Relaxed structures from a DFT study of W on Mg's site in MgZn3Se4 (P-43m)

They can include metastable forms and reference structures, such as a clean host or a free molecule. Learned potentials proposed many of the starting structures, and made any amorphous part.

A periodic cell (Mg11Se48WZn36, charge +4), relaxed in r2SCAN with forces of up to 0.14 eV/Å left:
96
Lattice="5.7376 11.4751 5.7376 5.7376 5.7376 -11.4751 -5.7376 11.4751 -5.7376" pbc="T T T"
Zn 0.185 14.222 -14.209
Se 1.475 15.757 -12.893
Zn 2.905 14.337 -11.42
Mg 0.011 17.228 -11.412
Zn 2.851 20.067 -11.449
Zn 2.729 8.765 -11.29
Se 4.274 10.074 -10.002
Se 1.459 12.95 -10.013
Se -1.467 15.755 -9.987
Se 4.27 15.779 -9.999
Se 1.47 18.697 -9.984
Se 7.22 18.719 -9.99
Se 4.271 21.472 -10.015
Zn 8.442 17.052 -8.759
Zn -2.732 11.677 -8.744
Zn -0.03 8.677 -8.559
Zn 2.85 11.544 -8.567
Zn 5.688 14.34 -8.625
Zn 0.055 14.396 -8.62
Zn 2.864 17.232 -8.592
Zn 5.702 20.074 -8.593
Zn 2.882 22.937 -8.634
Zn 2.733 5.939 -8.471
Zn 5.566 8.752 -8.466
Se 4.274 7.216 -7.151
Se 1.492 10.017 -7.209
Se 7.217 9.989 -7.225
Se -1.413 12.955 -7.203
Se 4.276 12.962 -7.186
Se 1.474 15.771 -7.19
Se 7.155 15.77 -7.197
Se 4.243 18.712 -7.189
Se 1.473 21.514 -7.229
Se 7.218 21.467 -7.211
Se 4.269 24.448 -7.24
Zn 8.47 14.228 -5.911
Zn -2.725 14.493 -5.91
Zn 2.919 2.94 -5.77
Zn 2.832 20.117 -5.76
Zn 2.857 8.658 -5.684
Mg 0.067 11.491 -5.733
Mg 5.753 11.489 -5.736
Zn 2.862 14.364 -5.737
Mg 0.004 17.229 -5.723
Mg 5.672 17.236 -5.733
Mg 5.729 22.96 -5.745
Zn -2.73 8.481 -5.555
Se -4.381 12.841 -4.385
Se 10.128 15.877 -4.373
Se 1.465 7.21 -4.281
Se -1.41 10.016 -4.271
Se 4.286 10.034 -4.265
Se 1.491 12.959 -4.269
Se 7.236 12.984 -4.263
Se -1.483 15.729 -4.259
Se 4.243 15.775 -4.264
Se 7.141 18.709 -4.259
Se 4.231 21.5 -4.255
Se 1.471 18.725 -4.236
Zn 0.187 3.026 -3.01
Zn -0.177 19.971 -3.002
Zn 2.911 5.806 -2.889
Zn 5.741 8.629 -2.875
Zn 2.883 11.493 -2.875
Zn 0.03 14.331 -2.886
Zn 5.711 14.379 -2.903
Zn 2.838 17.2 -2.855
Zn -2.818 5.727 -2.818
Zn 0.059 8.597 -2.833
Zn -2.69 11.304 -2.703
Se 1.476 4.337 -1.465
Se -1.465 7.24 -1.468
Se 4.29 7.226 -1.462
Se 1.477 10.041 -1.469
Se -1.478 12.978 -1.482
Se 4.284 12.972 -1.494
Se 1.461 15.734 -1.464
Se 7.22 15.761 -1.507
Se -1.476 18.643 -1.476
Se 4.237 18.709 -1.472
Se 1.362 21.612 -1.349
Mg 5.739 11.498 -0.062
W 0.002 0.013 -0.001
Mg 0.009 5.811 0.007
Zn 2.852 8.605 -0.049
Mg 0.002 11.498 0.001
Zn 2.882 14.335 -0.032
Mg -0.004 17.172 -0.003
Mg 5.731 17.221 -0.009
Se 4.272 10.037 1.423
Se 7.218 12.972 1.401
Se 1.475 7.254 1.474
Se 4.266 15.728 1.481
Se 1.476 18.631 1.474
Zn 2.821 5.729 2.82
Se 4.389 12.843 4.39

A periodic cell (Mg11Se48WZn36, charge +2, atomic moments summing to 1.7 μB), relaxed in r2SCAN:
96
Lattice="5.7376 11.4751 5.7376 5.7376 5.7376 -11.4751 -5.7376 11.4751 -5.7376" pbc="T T T"
W 0.001 17.212 -17.209
Zn 0.078 14.304 -14.295
Se 1.466 15.754 -12.922
Se 4.264 24.4 -12.946
Mg -0.005 11.48 -11.474
Zn -2.84 14.383 -11.488
Zn 2.856 20.068 -11.469
Zn 2.819 8.667 -11.393
Zn 2.881 14.352 -11.448
Mg -0.005 17.22 -11.447
Se 4.272 10.04 -10.011
Se 1.465 12.948 -10.008
Se -1.471 15.753 -9.99
Se 4.267 15.768 -10.003
Se 1.462 18.687 -10
Se 4.269 21.468 -10.012
Se 7.211 24.397 -9.999
Zn -2.823 11.572 -8.655
Zn 8.558 17.148 -8.652
Zn 2.819 5.834 -8.559
Zn -0.014 8.645 -8.575
Zn 5.654 8.662 -8.562
Zn 2.867 11.507 -8.59
Zn 8.581 11.474 -8.63
Zn 0.031 14.374 -8.61
Zn 5.714 14.351 -8.618
Zn 2.859 17.223 -8.602
Zn 5.723 20.073 -8.599
Zn 2.874 22.942 -8.624
Se 4.266 7.218 -7.182
Se 1.483 10.016 -7.207
Se 7.205 9.988 -7.228
Se -1.446 12.956 -7.208
Se 4.277 12.955 -7.201
Se 1.469 15.762 -7.193
Se 7.184 15.762 -7.203
Se 4.252 18.697 -7.196
Se 1.469 21.497 -7.22
Se 7.218 21.47 -7.201
Se 4.273 24.438 -7.229
Zn 8.557 14.308 -5.82
Zn -2.825 14.4 -5.819
Mg -0.001 5.743 -5.741
Zn -2.824 8.568 -5.657
Zn 2.864 8.636 -5.705
Mg 0.026 11.482 -5.741
Mg 5.75 11.481 -5.746
Zn 2.866 14.348 -5.743
Mg -0.009 17.219 -5.723
Mg 5.706 17.227 -5.734
Zn 2.845 20.097 -5.746
Se 1.465 7.211 -4.271
Se -1.449 10.017 -4.271
Se 4.281 10.024 -4.268
Se -4.334 12.89 -4.332
Se 1.474 12.95 -4.275
Se 7.229 12.969 -4.279
Se -1.491 15.726 -4.269
Se 4.254 15.76 -4.267
Se 10.063 15.812 -4.324
Se 7.174 18.703 -4.262
Se 4.241 21.496 -4.252
Se 1.457 18.707 -4.243
Zn 0.081 2.929 -2.917
Zn 2.884 5.77 -2.869
Zn 0.025 8.615 -2.856
Zn 5.731 8.61 -2.87
Zn 2.871 11.485 -2.878
Zn 0.005 14.331 -2.881
Zn 5.726 14.359 -2.89
Zn 2.85 17.205 -2.862
Zn -0.086 20.046 -2.915
Zn -2.839 5.737 -2.837
Zn -2.817 11.405 -2.816
Se 1.463 4.302 -1.465
Se -1.467 7.236 -1.466
Se 4.274 7.217 -1.46
Se 1.471 10.03 -1.47
Se -1.485 12.947 -1.485
Se 4.277 12.959 -1.484
Se 1.462 15.731 -1.467
Se 7.221 15.759 -1.495
Se 4.244 18.701 -1.462
Se 1.41 21.55 -1.411
Mg 0.001 5.784 0.002
Zn 2.857 8.613 -0.022
Mg 0.002 11.49 0.003
Mg 5.739 11.489 -0.031
Zn 2.875 14.335 -0.013
Mg 0 17.19 0.001
Se 4.27 10.025 1.448
Se 7.212 12.965 1.437
Se 1.47 7.234 1.471
Se 1.486 12.953 1.488
Se 4.272 15.732 1.482
Se 4.338 12.893 4.339

A periodic cell (Mg11Se48WZn36, atomic moments summing to 3.2 μB), relaxed in r2SCAN:
96
Lattice="5.7376 11.4751 5.7376 5.7376 5.7376 -11.4751 -5.7376 11.4751 -5.7376" pbc="T T T"
Zn -0.006 14.388 -14.347
Se 1.484 15.731 -12.919
Zn 2.873 14.312 -11.467
Mg 0.005 17.2 -11.464
Zn 2.874 20.076 -11.468
Se 4.287 9.958 -10.012
Se 1.482 12.912 -10.003
Se -1.462 15.719 -10.008
Se 4.269 15.723 -10.007
Se 1.473 18.675 -10.005
Se 4.27 21.488 -10.009
Zn -2.804 11.522 -8.669
Zn 5.758 8.558 -8.606
Zn 2.881 11.43 -8.608
Zn 0.023 14.334 -8.612
Zn 5.731 14.319 -8.607
Zn 2.875 17.199 -8.615
Zn -0.005 20.065 -8.605
Zn 5.729 20.077 -8.614
Zn 2.866 22.946 -8.613
Zn 8.586 22.96 -8.624
Zn 2.813 5.788 -8.542
Se 4.276 7.206 -7.18
Se 1.471 9.979 -7.203
Se 7.223 9.993 -7.215
Se -1.44 12.942 -7.206
Se 4.272 12.915 -7.209
Se 1.478 15.738 -7.207
Se 7.188 15.734 -7.218
Se 4.272 18.67 -7.215
Se 1.469 21.472 -7.216
Se 7.219 21.465 -7.224
Se 4.272 24.427 -7.225
Zn 2.872 20.071 -5.751
Mg 5.756 22.949 -5.769
Zn -2.869 8.649 -5.744
Zn 2.87 8.597 -5.716
W -5.734 11.476 -5.74
Mg 0.013 11.46 -5.738
Mg 5.755 11.462 -5.737
Zn -2.862 14.295 -5.725
Zn 2.874 14.327 -5.747
Zn 8.616 14.395 -5.724
Mg 0.004 17.199 -5.727
Mg 5.734 17.204 -5.738
Zn 8.613 20.043 -5.744
Se 1.476 7.177 -4.259
Se -1.44 9.993 -4.258
Se 4.274 10.004 -4.262
Se 1.471 12.937 -4.271
Se 7.217 12.956 -4.276
Se -1.473 15.731 -4.259
Se 4.263 15.734 -4.272
Se 1.464 18.694 -4.265
Se 7.191 18.684 -4.27
Se 4.289 21.477 -4.306
Se -4.221 12.84 -4.226
Se 9.972 15.844 -4.222
Zn 2.869 5.694 -2.859
Zn 0.01 8.574 -2.867
Zn 2.862 11.463 -2.866
Zn 0.006 14.334 -2.871
Zn 5.729 14.334 -2.87
Zn 2.863 17.208 -2.877
Zn 0.013 20.13 -2.864
Zn 5.722 20.079 -2.874
Zn -2.801 11.425 -2.804
Zn -2.842 17.225 -2.849
Se 1.465 4.22 -1.456
Se -1.466 7.182 -1.468
Se 4.269 7.178 -1.47
Se 1.472 9.985 -1.473
Se 4.261 12.937 -1.47
Se 1.464 15.75 -1.475
Se 7.175 15.738 -1.451
Se -1.452 18.726 -1.454
Se 4.251 18.688 -1.469
Se 1.52 21.573 -1.511
Se -1.44 12.945 -1.442
Mg 0.006 5.709 0.002
Zn 2.871 8.582 -0.009
Mg 0.004 11.447 0.001
Mg 5.739 11.469 -0.01
Zn 2.86 14.343 -0.012
Zn 8.604 14.341 -0.016
Mg 0.003 17.225 -0.001
Mg 5.711 17.212 0.013
Se 4.262 9.998 1.445
Se 1.444 12.948 1.441
Se 7.206 12.946 1.449
Se 1.474 7.189 1.47
Se 4.252 15.731 1.478
Se 1.457 18.721 1.456
Zn 2.813 11.433 2.807
Zn 5.727 14.31 2.87
Se 4.228 12.853 4.228

A periodic cell (Mg11Se48WZn36, charge -2, atomic moments summing to 3.2 μB), relaxed in r2SCAN:
96
Lattice="5.7376 11.4751 5.7376 5.7376 5.7376 -11.4751 -5.7376 11.4751 -5.7376" pbc="T T T"
Se 1.504 18.642 -15.48
Zn 2.94 17.153 -14.251
Se 1.486 15.698 -12.922
Zn 2.905 14.301 -11.495
Mg 0.035 17.227 -11.509
Zn 2.901 20.108 -11.485
Se 4.298 9.987 -10.034
Se 1.494 12.93 -10.021
Se 4.28 15.725 -10.017
Se -1.43 15.769 -10.035
Se 1.496 18.694 -10.025
Se 4.287 21.52 -10.017
Zn 2.963 5.732 -8.695
Zn 8.501 17.153 -8.682
Zn 5.752 25.899 -8.718
Zn 2.897 11.441 -8.637
Zn 0.018 14.349 -8.637
Zn 5.74 14.306 -8.616
Zn 2.874 17.199 -8.625
Zn 0.04 20.109 -8.617
Zn 5.76 20.098 -8.634
Zn 2.894 23 -8.616
Zn 5.746 8.64 -8.549
Se -1.396 12.873 -7.295
Se 9.744 18.636 -7.254
Se 4.292 18.668 -7.251
Se 7.195 21.531 -7.251
Se 4.302 24.49 -7.264
Se 4.266 7.215 -7.198
Se 1.476 10.005 -7.226
Se 7.231 10.065 -7.172
Se 4.264 12.924 -7.212
Se 1.472 15.748 -7.214
Se 7.173 15.701 -7.212
Se 1.501 21.508 -7.224
Zn -3.48 13.649 -6.246
Zn 2.892 2.904 -5.767
Zn 2.874 8.624 -5.751
Mg 5.747 17.212 -5.753
Zn 2.884 20.053 -5.779
Zn 8.559 20.109 -5.752
Mg 5.742 22.992 -5.793
Mg 0.015 11.472 -5.734
Mg 5.772 11.524 -5.715
Zn 2.864 14.335 -5.747
Zn 8.707 14.435 -5.734
Mg -0.05 17.157 -5.701
Se 10.178 15.912 -4.431
Se 4.352 21.41 -4.361
Se 1.483 7.227 -4.303
Se -1.457 9.998 -4.278
Se 4.289 10.03 -4.276
Se 1.468 12.956 -4.262
Se 7.258 13.01 -4.283
Se -1.536 15.669 -4.334
Se 4.273 15.742 -4.285
Se 1.474 18.672 -4.315
Se 7.214 18.665 -4.277
Zn 2.956 22.852 -2.954
Zn 2.917 5.794 -2.898
Zn 0.011 8.591 -2.881
Zn 2.888 11.504 -2.865
Zn -0.044 14.424 -2.914
Zn 5.771 14.373 -2.864
Zn -2.791 17.171 -2.923
Zn 2.865 17.224 -2.886
Zn 5.76 20.039 -2.876
Zn 0.037 20.087 -2.863
Zn 0.527 2.158 -2.256
Se 1.542 4.376 -1.533
Se -1.453 7.181 -1.498
Se 4.326 7.238 -1.48
Se 1.488 10.004 -1.487
Se 4.28 12.978 -1.475
Se 1.478 15.756 -1.493
Se 7.252 15.787 -1.505
Se -1.461 18.702 -1.485
Se 4.29 18.664 -1.482
Se 1.496 21.493 -1.5
Se -1.417 12.963 -1.438
W 0.203 0.407 -0.205
Mg 0.043 5.71 -0.044
Zn 2.88 8.591 -0.013
Mg 0.011 11.458 -0.012
Mg 5.733 11.485 -0.01
Zn 2.916 14.441 0.031
Mg 0.022 17.24 -0.033
Mg 5.719 17.169 0.026
Zn 2.864 20.089 -0.04
Se 7.308 12.881 1.389
Se 1.443 12.965 1.403
Se 1.488 18.693 1.441
Se 1.482 7.194 1.458
Se 4.276 9.998 1.457
Se 4.355 15.671 1.513
Zn 2.934 17.165 2.754

A periodic cell (Mg11Se48WZn36, charge -1, atomic moments summing to 2.5 μB), relaxed in r2SCAN:
96
Lattice="5.7376 11.4751 5.7376 5.7376 5.7376 -11.4751 -5.7376 11.4751 -5.7376" pbc="T T T"
Se 1.532 18.585 -15.517
Zn 2.974 17.111 -14.196
Se 1.463 15.69 -12.914
Zn 2.881 14.295 -11.477
Mg 0.013 17.216 -11.495
Zn 2.875 20.083 -11.484
Se 4.293 9.968 -10.035
Se 1.473 12.914 -10.017
Se -1.449 15.748 -10.038
Se 4.266 15.722 -10.018
Se 1.475 18.682 -10.02
Se 4.269 21.506 -10.026
Zn 8.444 17.112 -8.714
Zn 5.733 25.892 -8.71
Zn 2.882 11.436 -8.627
Zn 5.71 14.285 -8.63
Zn 0.019 14.359 -8.635
Zn 2.862 17.194 -8.621
Zn 5.733 20.091 -8.632
Zn 2.87 22.988 -8.636
Zn 5.737 8.62 -8.548
Se -1.402 12.883 -7.289
Se 9.765 18.596 -7.287
Se 7.209 21.497 -7.252
Se 4.285 24.474 -7.273
Se 4.259 7.204 -7.204
Se 1.466 9.999 -7.225
Se 7.228 10.033 -7.205
Se 4.249 12.917 -7.21
Se 7.141 15.696 -7.217
Se 1.46 15.754 -7.205
Se 4.266 18.673 -7.245
Se 1.476 21.509 -7.238
Zn -3.446 13.715 -6.24
Zn 2.87 8.626 -5.75
Mg 5.72 17.212 -5.759
Zn 2.85 20.062 -5.791
Mg 5.74 22.978 -5.807
Mg 0.014 11.473 -5.731
Mg 5.772 11.507 -5.737
Zn 2.854 14.339 -5.747
Zn 8.682 14.439 -5.746
Mg -0.051 17.168 -5.684
Zn 8.546 20.096 -5.739
Se 10.165 15.919 -4.44
Se 4.334 21.411 -4.368
Se 1.479 7.215 -4.312
Se -1.451 9.993 -4.268
Se 4.284 10.029 -4.289
Se 1.466 12.952 -4.265
Se 7.244 13.009 -4.301
Se -1.544 15.658 -4.344
Se 4.256 15.754 -4.284
Se 1.453 18.709 -4.283
Se 7.194 18.66 -4.281
Zn 2.985 22.897 -2.991
Zn 2.923 5.794 -2.914
Zn 0.018 8.571 -2.877
Zn 5.752 8.624 -2.89
Zn 2.886 11.499 -2.869
Zn -0.04 14.425 -2.925
Zn 5.759 14.377 -2.882
Zn -2.791 17.169 -2.938
Zn 2.848 17.229 -2.884
Zn 8.672 17.208 -2.949
Zn -0.002 20.11 -2.854
Zn 5.747 20.052 -2.876
Zn 0.537 2.22 -2.268
Se 1.53 4.394 -1.527
Se -1.475 7.182 -1.498
Se 4.319 7.223 -1.479
Se 1.487 9.996 -1.49
Se 4.277 12.982 -1.485
Se 1.468 15.757 -1.49
Se 7.236 15.792 -1.516
Se -1.474 18.704 -1.483
Se 4.254 18.698 -1.48
Se 1.471 21.581 -1.475
Se -1.418 12.963 -1.44
W 0.202 0.424 -0.224
Mg 0.019 5.727 -0.038
Zn 2.876 8.581 -0.02
Mg 0.009 11.447 -0.013
Mg 5.723 11.491 -0.021
Zn 2.917 14.441 0.024
Zn 8.615 14.377 -0.05
Mg 0.007 17.233 -0.033
Mg 5.697 17.182 0.014
Zn 2.852 20.101 -0.007
Se 4.262 10.005 1.447
Se 7.291 12.894 1.392
Se 1.435 12.968 1.404
Se 1.47 18.693 1.445
Se 1.475 7.19 1.455
Se 4.356 15.67 1.508
Zn 2.931 17.159 2.749

A periodic cell (Mg11Se48WZn36, charge +1, atomic moments summing to 2.5 μB), relaxed in r2SCAN:
96
Lattice="5.7376 11.4751 5.7376 5.7376 5.7376 -11.4751 -5.7376 11.4751 -5.7376" pbc="T T T"
Se 1.334 18.639 -15.79
Zn 0.026 14.386 -14.353
Zn 2.889 11.483 -14.305
Zn 2.855 17.206 -14.343
Se 4.245 18.687 -12.959
Se 4.275 12.968 -12.929
Se 1.469 15.768 -12.931
Se 4.258 24.41 -12.939
Mg 0.008 11.509 -11.5
Mg 5.736 11.499 -11.464
Zn 2.879 14.37 -11.456
Mg 0.005 17.234 -11.461
Mg 5.74 17.249 -11.466
Zn 2.859 20.086 -11.474
Mg 5.74 22.955 -11.467
Zn 2.844 8.649 -11.406
Se 4.262 10.045 -9.99
Se 1.472 12.963 -10.005
Se 7.207 12.964 -10.001
Se -1.463 15.767 -9.994
Se 4.275 15.774 -10
Se 1.473 18.695 -9.995
Se 7.232 18.695 -9.977
Se 4.272 21.483 -10.012
Se 7.21 24.414 -9.988
Zn -2.803 11.547 -8.667
Zn 2.847 5.802 -8.581
Zn -0.007 8.642 -8.577
Zn 5.667 8.633 -8.577
Zn 2.872 11.518 -8.579
Zn 8.577 11.473 -8.609
Zn 0.03 14.379 -8.602
Zn 5.728 14.359 -8.614
Zn 2.881 17.242 -8.589
Zn 8.606 17.203 -8.588
Zn 5.742 20.099 -8.601
Zn 2.88 22.964 -8.614
Se 4.254 7.229 -7.171
Se 1.472 10.031 -7.191
Se 7.195 10 -7.211
Se -1.457 12.971 -7.198
Se 4.286 12.963 -7.192
Se 1.483 15.763 -7.194
Se 7.198 15.766 -7.198
Se 4.282 18.703 -7.199
Se 1.473 21.504 -7.214
Se 7.219 21.485 -7.195
Se 4.279 24.466 -7.238
Se 10.051 18.649 -7.072
Zn -2.888 14.343 -5.752
Zn 8.61 14.366 -5.767
Zn 2.857 20.094 -5.754
Zn 2.893 2.91 -5.739
Mg 0.007 5.719 -5.713
Zn -2.79 8.538 -5.662
Zn 2.866 8.643 -5.698
Mg 0.008 11.496 -5.725
Mg 5.768 11.497 -5.728
Zn 2.871 14.347 -5.73
Mg -0.022 17.196 -5.729
Mg 5.73 17.229 -5.724
Se 1.462 7.222 -4.255
Se -1.459 10.028 -4.251
Se 4.284 10.038 -4.256
Se 1.475 12.956 -4.257
Se 7.243 12.985 -4.271
Se -1.506 15.724 -4.263
Se 4.269 15.751 -4.263
Se 10.058 15.877 -4.325
Se 1.47 18.671 -4.282
Se 7.184 18.708 -4.251
Se 4.28 21.498 -4.289
Zn 2.875 5.767 -2.863
Zn 5.734 8.611 -2.865
Zn 2.886 11.503 -2.852
Zn -0.008 14.345 -2.871
Zn 5.735 14.353 -2.873
Zn 2.857 17.199 -2.862
Zn -0.062 20.019 -2.934
Zn 0.039 2.878 -2.835
Zn 0.018 8.63 -2.842
Se 1.469 4.295 -1.451
Se 4.271 7.223 -1.456
Se 1.475 10.04 -1.456
Se 4.282 12.969 -1.456
Se 1.458 15.739 -1.456
Se 7.222 15.758 -1.48
Se 4.284 18.66 -1.463
Se 1.56 21.386 -1.543
W 0.126 22.829 -0.133
Zn 2.861 8.621 -0.005
Mg 5.747 11.489 -0.003
Zn 2.877 14.357 0.013
Se 4.266 10.031 1.467
Se 7.209 12.972 1.462
Se 4.278 15.727 1.517

A periodic cell (Mg11Se48WZn36, charge +3, atomic moments summing to 0.9 μB), relaxed in r2SCAN:
96
Lattice="5.7376 11.4751 5.7376 5.7376 5.7376 -11.4751 -5.7376 11.4751 -5.7376" pbc="T T T"
W 0 17.209 -17.207
Se 1.349 18.625 -15.847
Zn 2.9 11.466 -14.297
Zn 0.098 14.272 -14.289
Zn 2.972 17.062 -14.216
Se 4.237 18.693 -12.963
Se 4.265 12.968 -12.934
Se 1.45 15.74 -12.91
Se 4.261 24.383 -12.937
Mg 5.74 11.517 -11.466
Zn -2.832 14.387 -11.492
Mg 5.73 17.231 -11.471
Zn 2.849 20.068 -11.456
Mg 5.733 22.903 -11.474
Zn 2.886 14.347 -11.428
Mg 0 17.223 -11.428
Zn 2.782 8.703 -11.339
Se 4.265 10.048 -9.99
Se 1.458 12.945 -10.001
Se 7.207 12.976 -9.997
Se -1.469 15.745 -9.99
Se 4.262 15.774 -9.992
Se 1.462 18.694 -9.991
Se 7.216 18.703 -9.977
Se 4.261 21.466 -10.008
Se 7.202 24.372 -10.002
Zn -2.753 11.648 -8.715
Zn 8.469 17.071 -8.717
Zn -0.032 8.641 -8.551
Zn 2.848 11.52 -8.56
Zn 8.565 11.469 -8.633
Zn 5.698 14.346 -8.616
Zn 0.039 14.381 -8.604
Zn 2.849 17.226 -8.593
Zn 5.697 20.07 -8.584
Zn 2.87 22.93 -8.623
Zn 2.746 5.909 -8.484
Zn 5.631 8.679 -8.53
Se 4.268 7.217 -7.163
Se 1.47 10.008 -7.195
Se 7.211 9.984 -7.224
Se -1.435 12.954 -7.19
Se 4.273 12.958 -7.187
Se 1.469 15.762 -7.183
Se 7.169 15.757 -7.185
Se 4.239 18.697 -7.188
Se 1.465 21.492 -7.219
Se 7.214 21.455 -7.202
Se 4.262 24.437 -7.238
Se 10.117 18.618 -7.087
Zn 8.529 14.269 -5.849
Zn -2.793 14.429 -5.835
Zn 2.855 8.644 -5.687
Mg 0.035 11.482 -5.721
Mg 5.748 11.475 -5.738
Zn 2.857 14.348 -5.73
Mg -0.008 17.215 -5.713
Mg 5.678 17.223 -5.729
Zn 2.823 20.091 -5.745
Mg 5.724 22.949 -5.736
Zn -2.794 8.526 -5.602
Se 10.111 15.817 -4.361
Se 1.465 7.203 -4.264
Se -1.441 10.008 -4.26
Se 4.278 10.024 -4.256
Se 1.475 12.952 -4.26
Se 7.234 12.968 -4.272
Se -1.495 15.723 -4.25
Se 4.244 15.758 -4.258
Se 7.149 18.697 -4.262
Se 1.453 18.711 -4.226
Se 4.223 21.48 -4.242
Zn 0.107 2.936 -2.935
Zn 2.9 5.774 -2.871
Zn 5.726 8.609 -2.864
Zn 2.878 11.492 -2.868
Zn 0.009 14.326 -2.879
Zn 5.718 14.354 -2.905
Zn 2.838 17.197 -2.854
Zn -0.126 20.019 -2.926
Zn 0.044 8.603 -2.834
Se 1.467 4.3 -1.464
Se 1.476 10.037 -1.461
Se 4.279 12.964 -1.481
Se 1.459 15.724 -1.465
Se 7.218 15.744 -1.505
Se 4.227 18.695 -1.456
Se 4.275 7.216 -1.449
Se 1.356 21.544 -1.364
Zn 2.856 8.613 -0.023
Mg 5.737 11.485 -0.046
Zn 2.874 14.328 -0.019
Mg 5.729 17.206 0.005
Se 4.272 10.03 1.449
Se 7.205 12.957 1.424
Se 4.26 15.713 1.494

A periodic cell (Mg11Se48WZn36, charge -1, atomic moments summing to 2.5 μB), relaxed in r2SCAN:
96
Lattice="5.7376 11.4751 5.7376 5.7376 5.7376 -11.4751 -5.7376 11.4751 -5.7376" pbc="T T T"
Se 1.565 18.745 -15.389
Zn -0.015 14.406 -14.389
Zn 2.895 17.141 -14.157
Se 1.459 15.676 -12.861
Se 4.315 18.698 -12.875
Se 4.263 24.44 -12.928
Mg 0.028 11.479 -11.506
Mg 0.012 17.236 -11.471
Zn 2.878 20.101 -11.463
Zn 2.898 14.298 -11.442
Mg 5.754 17.21 -11.432
Se 4.282 9.982 -9.986
Se 1.488 12.919 -10.002
Se 7.209 12.933 -9.987
Se 4.269 15.734 -9.983
Se -1.455 15.754 -10.02
Se 1.47 18.705 -9.994
Se 4.281 21.509 -9.989
Zn 2.934 5.734 -8.645
Zn 0.017 8.613 -8.622
Zn 2.87 11.453 -8.598
Zn 5.744 14.321 -8.59
Zn 0.036 14.364 -8.626
Zn 2.851 17.209 -8.6
Zn 5.745 20.088 -8.612
Zn 2.877 22.983 -8.598
Zn 5.687 8.63 -8.461
Se -1.401 12.92 -7.307
Se 1.446 10.023 -7.191
Se 4.259 12.94 -7.189
Se 7.21 15.74 -7.196
Se 1.458 15.766 -7.189
Se 4.278 18.678 -7.224
Se 1.479 21.498 -7.212
Se 7.253 21.465 -7.217
Se 4.293 24.447 -7.224
Se 4.212 7.214 -7.137
Se 7.209 10.06 -7.146
Zn -3.672 13.547 -6.572
Zn 2.883 2.884 -5.758
Mg 0.006 5.779 -5.767
Zn 8.656 20.041 -5.753
Zn 2.868 20.067 -5.76
Zn -2.916 8.667 -5.748
Zn 2.845 8.659 -5.707
Mg -0.041 11.508 -5.717
Mg 5.755 11.528 -5.689
W -5.382 11.847 -5.743
Zn 2.837 14.345 -5.73
Zn 8.693 14.43 -5.708
Mg -0.07 17.161 -5.657
Mg 5.744 17.215 -5.742
Se 10.151 15.895 -4.362
Se 1.457 7.241 -4.273
Se 7.245 13.013 -4.254
Se -1.566 15.681 -4.321
Se 4.262 15.758 -4.273
Se 1.463 18.693 -4.285
Se 7.227 18.677 -4.276
Se 4.296 21.454 -4.329
Se -1.498 10.026 -4.241
Se 4.269 10.04 -4.243
Se 1.437 12.969 -4.248
Zn -2.855 5.748 -2.892
Zn 2.892 5.773 -2.903
Zn -0.018 8.613 -2.865
Zn 2.845 11.511 -2.863
Zn -0.083 14.438 -2.906
Zn 5.75 14.383 -2.863
Zn -2.797 17.164 -2.894
Zn 2.855 17.232 -2.874
Zn -0.023 20.073 -2.876
Zn 2.914 22.928 -2.923
Zn 5.731 8.622 -2.845
Se 1.452 4.348 -1.566
Se -1.45 7.186 -1.456
Se 4.279 7.209 -1.459
Se 1.46 10.015 -1.465
Se 4.274 12.964 -1.473
Se 1.461 15.763 -1.478
Se 7.232 15.777 -1.485
Se 4.246 18.731 -1.479
Se 1.402 21.549 -1.502
Mg 0.032 5.704 0.014
Zn 2.85 8.588 -0.007
Mg 5.742 11.49 -0.007
Zn 2.854 14.366 -0.027
Mg 0.003 17.234 -0.009
Se 4.266 10.002 1.439
Se 7.221 12.96 1.434
Se 4.258 15.772 1.412
Se 1.493 12.958 1.473
Se 1.468 18.708 1.463
Zn 5.731 14.376 2.828
Zn 2.867 11.44 2.853
Se 4.314 12.875 4.23

A periodic cell (Mg5Se24WZn18, charge +4), relaxed in HSE06 with forces of up to 0.24 eV/Å left:
48
Lattice="-5.7376 -5.7376 5.7376 -5.7376 5.7376 5.7376 -5.7376 0 -11.4751" pbc="T T T"
Se -7.08 -1.32 -10.13
Se -7.218 1.485 -7.153
Zn -8.452 -2.742 -5.88
Mg -5.75 0.008 -5.663
Zn -8.489 2.768 -5.525
Se -10.12 -4.351 -4.378
Se -7.223 -1.495 -4.253
Se -10.017 1.415 -4.278
Zn -3.025 -0.173 -3.007
Zn -14.215 0.19 -2.993
Zn -8.589 -0.024 -2.85
Zn -11.26 2.78 -2.755
Zn -5.739 2.829 -2.835
Zn -11.609 -2.736 -2.717
Se -7.21 -4.263 -1.505
Se -9.969 -1.513 -1.48
Se -4.342 -1.448 -1.461
Se -12.879 1.483 -1.481
Se -7.23 1.467 -1.477
Se -10.017 4.315 -1.415
Zn -8.605 -2.935 -0.004
Mg -11.384 -0.005 -0.013
Mg -5.828 -0.007 0.004
Zn -8.602 2.845 -0.002
Se -7.192 4.315 1.412
Se -9.998 -4.263 1.499
Se -7.241 -1.515 1.474
Se -12.869 -1.448 1.452
Se -9.977 1.465 1.468
Se -4.336 1.481 1.471
Zn -5.603 -2.738 2.711
Zn -5.947 2.78 2.748
Zn -8.62 -0.025 2.843
Zn -11.469 2.827 2.826
Zn -14.18 -0.178 3.006
Zn -2.99 0.191 2.98
Se -9.991 -1.492 4.248
Se -4.244 -1.456 4.239
Se -7.192 1.415 4.27
Se -7.094 -4.355 4.379
Zn -8.716 2.773 5.518
W -5.742 -5.696 5.732
Mg -11.46 0.011 5.663
Mg -5.733 -0.029 5.732
Zn -8.762 -2.739 5.875
Se -7.224 -1.453 7.224
Se -9.988 1.489 7.15
Se -10.138 -1.317 10.125
